At the LDA level, V6Zn2N (P4/mmm) shows an electronic density of states near the Fermi level (within about 0.2 eV) of 0.901 states/eV per atom.

According to r²SCAN, WC (P6₃/mmc) has an electronic density of states near the Fermi level (within about 0.2 eV) of 0.555 states/eV per atom.